We ran DFT-PBE on Ag2AlGaTe4 in I-4 (remark: doubtful) and found that its static dielectric constant is 13.4.
When the (11-20) surface of CdMnSe2 in R3m (t_film = 8.6 Å) is calculated with PW91 (remark: doubtful: it includes the strain energy of another functional's geometry), the surface energy is 0.32 J/m2.
When neutral interstitial O (O_i) in Au (27 atoms per supercell, pure elements as reference) is calculated with DFT-PBEsol (remark: doubtful), the formation energy is 2.07 eV.
We ran DFT-PBEsol on Fe substituting for Pt (FePt) in CuAu-I-type PtMn (1 of 16 replaced) (remark: not the ground state) and found that its lattice constant a is 2.882 Å, its lattice constant c is 3.434 Å, its mean distance from the doped site to its 12 nearest neighbours is 2.710 Å and its change in volume per atom is -0.923 %.
We ran DFT-PBE on CoFe in R-3m and found that its density of states within about 0.4 eV of the Fermi level is 1.163 states/eV per atom, its spin polarisation near the Fermi level is -46.36 % and its largest spin moment on one atom is 2.556 μB. When Fe0.5Co0.5 (alloy) is measured, the ordered moment is 2.9 μB (for Fe, neutron diffraction).
We ran MACE-MPA-0 (machine-learned potential) on the (110) surface of CdTe (t_film = 14.0 Å) and found that its surface energy is 0.17 J/m2.
We ran RPBE on the (110) surface of B2 CoAl in Pm-3m (22.2 Å film) (remark: doubtful: it includes the strain energy of another functional's geometry) and found that its surface energy is 1.94 J/m2.
We ran TPSS on Ti substituting for Sc (site 1 of 2) in Sc2InAlO6 in R3 (1 in 8) and found that its net spin moment of the cell is 1 μB and its largest spin moment on one atom is 0.830 μB.
We ran DFT-PBEsol on the (010) surface of Hf2TiC3 in Cmmm (t_film = 20.3 Å) and found that its surface energy is 1.93 J/m2.
When the (110) surface of Al2PAs in Pmn21 (t_film = 3.4 Å) is calculated with DFT-PBE (remark: doubtful: it includes the strain energy of another functional's geometry), the surface energy is 0.62 J/m2.
When Hf2SiSn in P21/m is calculated with DFT-PBEsol, the volume is 19.3 Å³/atom.
When the (11-20) surface of WMo2C3 in P-6m2 (7.2 Å film) is calculated with DFT-PBE (remark: doubtful: it includes the strain energy of another functional's geometry), the surface energy is 3.58 J/m2.
When Te substituting for Se (TeSe) in a sheet of GaSe (1 of 18 replaced) is calculated with DFT (r2SCAN) (remark: doubtful), the ionization energy is 6.02 eV.
When neutral interstitial Cu (Cu_i) in SnSi4C5 in Cm (30-atom host supercell) is calculated with DFT-PBEsol, the largest shift of a host atom is 0.216 Å.
We ran PBEsol+D3(BJ) on a (110) surface slab of BaCl2 (around 10 Å in thickness) and found that its ionization energy is 6.25 eV.
We ran DFT-PBE on neutral antisite Sb on the Te sublattice (SbTe) (site 7 of 7) in GeBiSb3Te7 in P3m1 (36 atoms per supercell, pure elements as reference) (remark: doubtful: it includes the strain energy of another functional's geometry) and found that its formation energy is 0.57 eV.
We ran DFT-PBE on the (010) surface of Mg4SeTe3 in Cm (t_film = 4.5 Å) and found that its surface energy is 0.26 J/m2.
We ran DFT-PBEsol on the (11-20) surface of InGaAlP3 in P3m1 (4.0 Å film) and found that its calculated smallest direct gap is 2.087 eV.
We ran DFT (LDA) on CrPtSe4 in P-3m1 and found that its density of states within about 0.4 eV of the Fermi level is 0.379 states/eV per atom, its spin polarisation near the Fermi level is 55.28 % and its largest spin moment on one atom is 2.528 μB.
When a neutral K-site vacancy (VK) in K2TaNbO6 in P4/mmm (40 atoms per supercell, pure elements as reference) is calculated with MACE-MPA-0 (machine-learned potential), the formation energy is 3.33 eV.
When the (0001) surface of Ta2MoCo9 in R-3m (6.1 Å film) is calculated with DFT (r2SCAN) (remark: doubtful: it includes the strain energy of another functional's geometry), the surface energy is 3.05 J/m2.
When the (100) surface of chalcostibite CuSbS2 in Pnma (9.0 Å film) is calculated with DFT-PBEsol, the electron affinity is 4.81 eV. When CuSbS2 (Pnma) is measured, the electron affinity is 3.43 eV (XPS).
When a neutral B-site vacancy (VB) (site 1 of 2) in NbMoB4 in Pmmm (24 atoms per supercell, pure elements as reference) is calculated with DFT-PBEsol, the formation energy is 0.17 eV.
When NaLiMgC2O6 in R3 is calculated with WC (remark: doubtful: it includes the strain energy of another functional's geometry), the formation energy is -1.95 eV/atom.
We ran PET-OMat-S (machine-learned potential) on Ta2MoCo in Fm-3m (remark: without LO-TO splitting) and found that its highest zone-center phonon frequency is 229 cm-1.
We ran TPSS on W substituting for Ti (WTi) (next to 6 N) in Ti2CN in R-3m (x_W = 25%) and found that its density of states within about 0.4 eV of the Fermi level is 0.338 states/eV per atom.
When the (010) surface of RbK5Cl6 in C2/m (13.4 Å film) is calculated with HSE06@PBE, the electron affinity is 1.22 eV.
We ran SevenNet-l3i5 (machine-learned potential) on Ge2ScGaTe5 in P3m1 (remark: doubtful: it includes the strain energy of another functional's geometry) and found that its energy of mixing from Ge2Ga2Te5 and Ge2Sc2Te5 in the P-3m1 structure is -12.02 meV/atom.
We ran DFT (LDA) on Pd2Cu3 in P4/mmm (remark: doubtful) and found that its density of states within about 0.4 eV of the Fermi level is 0.460 states/eV per atom.
We ran DFT-PBEsol on a two-dimensional structure of Sb2Te3 and found that its mean distance to the nearest neighbour is 2.903 Å, its height between the outermost atoms is 6.468 Å, its lattice constant a is 4.220 Å, its lattice constant b is 10.45 Å and its mean distance from Te to its 3 nearest neighbours is 2.991 Å.
We ran DFT-PBE on a neutral N-site vacancy (VN) in GaN (Ga-rich environment, 36 atoms per supercell) (remark: doubtful: it includes the strain energy of another functional's geometry) and found that its formation energy is 2.57 eV.
When the (010) surface of Ti5Nb in Cm (t_film = 7.1 Å) is calculated with DFT (r2SCAN), the work function is 3.31 eV.